## Rb2NbNiS4 (Fddd)
r2SCAN+rVV10 shifted to the HSE06 gap results
a-axis refractive index at 589 nm: 2.39
n$_{b}$(589 nm): 2.11
refractive index along the c axis at 589 nm: 2.04

## Pa$_{2}$O$_{4}$Te (R$\bar{3}$m, No. 166)
r2SCAN shifted to the HSE06 gap results
refractive index at 589 nm (E ⊥ c): 2.86
refractive index along the c axis at 589 nm: 3.77

## SrBa$_{2}$Sb$_{2}$ (P2$_{1}$/c, No. 14)
r2SCAN+rVV10 shifted to the HSE06 gap results
index of refraction at 589 nm approximately perpendicular to the bc-plane: 3.51
n$_{b}$(589 nm): 3.55
n at 589 nm along the indicatrix axis 9° from the crystallographic c axis: 3.86

## Ta$_{2}$MgS$_{4}$ (Imm2, No. 44)
r2SCAN shifted to the HSE06 gap results
a-axis refractive index at 589 nm: 5.57
n$_{b}$(589 nm): 3.34
refractive index along the c axis at 589 nm: 4.65

## Cs2GeI2Br4 (I4/mmm)
r2SCAN+rVV10 shifted to the HSE06 gap results
refractive index at 589 nm (E ⊥ c): 2.12
refractive index along the c axis at 589 nm: 2.24

## CaSr$_{5}$Sb$_{4}$ (C2/m, No. 12)
r2SCAN+rVV10 shifted to the HSE06 gap results
n at 589 nm along the indicatrix axis 22° from the crystallographic c axis: 3.34
principal refractive index at 589 nm (20° from a): 3.61
n$_{b}$(589 nm): 3.75

## K$_{6}$Be$_{4}$O$_{19}$C$_{6}$ (R$\bar{3}$, No. 148)
r2SCAN shifted to the HSE06 gap results
refractive index at 589 nm (E ⊥ c): 1.51
refractive index along the c axis at 589 nm: 1.50

## PuAg$_{2}$LiO$_{4}$ (P2/m, No. 10)
r2SCAN shifted to the HSE06 gap results
n at 589 nm along the indicatrix axis 23° from the crystallographic c axis: 2.23
n$_{b}$(589 nm): 2.36
principal refractive index at 589 nm (41° from a): 2.53

## Cs2O8P2U (P-3m1)
r2SCAN+U shifted to the HSE06 gap results
refractive index at 589 nm (E ⊥ c): 1.62
refractive index along the c axis at 589 nm: 1.61

## OsTlRbCl$_{6}$ (C2, No. 5)
r2SCAN+rVV10 shifted to the HSE06 gap results
refractive index at 589 nm approximately along c*: 1.88
principal refractive index at 589 nm (9° from a): 2.03
n$_{b}$(589 nm): 2.13

## Ba$_{2}$HOBr (Cmme, No. 67)
r2SCAN+rVV10 shifted to the HSE06 gap results
a-axis refractive index at 589 nm: 1.93
n$_{b}$(589 nm): 1.89
refractive index along the c axis at 589 nm: 1.91

## VRb$_{4}$Te$_{4}$ (P4$_{2}$/nmc, No. 137)
r2SCAN+rVV10 shifted to the HSE06 gap results
refractive index at 589 nm (E ⊥ c): 2.54
refractive index along the c axis at 589 nm: 2.99

## melilite-type Be$_{2}$Gd$_{2}$GeO$_{7}$
r2SCAN shifted to the HSE06 gap results
refractive index at 589 nm (E ⊥ c): 1.88
refractive index along the c axis at 589 nm: 1.85

## Pb$_{3}$Se$_{2}$I$_{2}$ (C2/m, No. 12)
r2SCAN+rVV10 shifted to the HSE06 gap results
n at 589 nm along the indicatrix axis 26° from the crystallographic c axis: 3.33
principal refractive index at 589 nm (17° from a): 3.70
n$_{b}$(589 nm): 3.92

## Sr3Hf2VO9 (C2/m)
r2SCAN+U shifted to the HSE06 gap results
n at 589 nm along the indicatrix axis 45° from the crystallographic c axis: 2.04
index of refraction at 17° to the b-axis for a wavelength of 589 nm: 2.04
principal refractive index at 589 nm (43° from a): 2.13

## GaKRb$_{2}$Sb$_{2}$ (Ibam, No. 72)
r2SCAN+rVV10 shifted to the HSE06 gap results
a-axis refractive index at 589 nm: 3.31
n$_{b}$(589 nm): 2.93
refractive index along the c axis at 589 nm: 3.43

## Mg3Sn2O7 (Cmc21)
r2SCAN shifted to the HSE06 gap results
a-axis refractive index at 589 nm: 1.88
n$_{b}$(589 nm): 1.88
refractive index along the c axis at 589 nm: 1.87

## Tl$_{2}$Na$_{2}$B$_{10}$O$_{17}$ (C2/c, No. 15)
r2SCAN shifted to the HSE06 gap+SOC results
principal refractive index at 589 nm (36° from a): 1.63
n$_{b}$(589 nm): 1.68
n at 589 nm along the indicatrix axis 20° from the crystallographic c axis: 1.69

## CaZn$_{3}$C$_{4}$O$_{12}$ (R32, No. 155)
r2SCAN shifted to the HSE06 gap results
refractive index at 589 nm (E ⊥ c): 1.79
refractive index along the c axis at 589 nm: 1.60

## MoSn$_{2}$F$_{8}$ (P$\bar{1}$, No. 2)
r2SCAN+U+rVV10 shifted to the HSE06 gap results
principal refractive index at 589 nm (45° from a): 1.79
index of refraction at 48° to the b-axis for a wavelength of 589 nm: 1.90
n at 589 nm along the indicatrix axis 5° from the crystallographic c axis: 1.93

## TiGeVO$_{6}$ (P4$_{2}$nm, No. 102)
r2SCAN+U shifted to the HSE06 gap results
refractive index at 589 nm (E ⊥ c): 2.37
refractive index along the c axis at 589 nm: 2.49

## CrLa$_{2}$LiO$_{6}$ (P$\bar{1}$, No. 2)
r2SCAN+U shifted to the HSE06 gap results
principal refractive index at 589 nm (43° from a): 1.97
refractive index at 589 nm approximately along c*: 2.08
index of refraction at 45° to the b-axis for a wavelength of 589 nm: 2.17

## Y$_{2}$SiO$_{4}$S (Pbcm, No. 57)
r2SCAN shifted to the HSE06 gap results
a-axis refractive index at 589 nm: 2.10
n$_{b}$(589 nm): 2.11
refractive index along the c axis at 589 nm: 2.10

## NiCO$_{4}$ (P2$_{1}$, No. 4)
r2SCAN+U shifted to the HSE06 gap results
principal refractive index at 589 nm (15° from a): 1.66
n at 589 nm along the indicatrix axis 15° from the crystallographic c axis: 1.78
n$_{b}$(589 nm): 1.85

## BiPbO$_{2}$F (P3m1, No. 156)
r2SCAN+rVV10 shifted to the HSE06 gap results
refractive index at 589 nm (E ⊥ c): 2.35
refractive index along the c axis at 589 nm: 2.33

## InTl$_{3}$Li$_{2}$Br$_{6}$ (C2/m, No. 12)
r2SCAN+rVV10 shifted to the HSE06 gap results
n$_{b}$(589 nm): 2.32
n at 589 nm along the indicatrix axis 39° from the crystallographic c axis: 2.34
principal refractive index at 589 nm (25° from a): 2.39

## NaBe2In3F8 (P-3m1)
r2SCAN shifted to the HSE06 gap results
refractive index at 589 nm (E ⊥ c): 1.89
refractive index along the c axis at 589 nm: 1.86

## MnO$_{2}$ (P6$_{3}$mc, No. 186)
r2SCAN+U+rVV10 shifted to the HSE06 gap results
refractive index at 589 nm (E ⊥ c): 2.82
refractive index along the c axis at 589 nm: 2.23
measured: MnO2 (pyrolusite, P42/mnm): refractive index 2.4 (at 589 nm)

## KTlSb2O4 (C2)
r2SCAN shifted to the HSE06 gap results
n$_{b}$(589 nm): 2.05
index of refraction at 589 nm approximately perpendicular to the bc-plane: 2.15
n at 589 nm along the indicatrix axis 7° from the crystallographic c axis: 2.25

## NiV$_{3}$P$_{6}$O$_{24}$ (P1, No. 1)
r2SCAN+U shifted to the HSE06 gap results
index of refraction at 53° to the b-axis for a wavelength of 589 nm: 2.39
n at 589 nm along the indicatrix axis 8° from the crystallographic c axis: 2.69
principal refractive index at 589 nm (17° from a): 2.77

## Ba$_{4}$OSe$_{3}$ (Pmm2, No. 25)
r2SCAN+rVV10 shifted to the HSE06 gap results
a-axis refractive index at 589 nm: 2.26
n$_{b}$(589 nm): 2.28
refractive index along the c axis at 589 nm: 2.27

## LiGaS$_{2}$O$_{8}$ (C2/m, No. 12)
r2SCAN shifted to the HSE06 gap results
principal refractive index at 589 nm (29° from a): 1.65
n$_{b}$(589 nm): 1.65
n at 589 nm along the indicatrix axis 32° from the crystallographic c axis: 1.67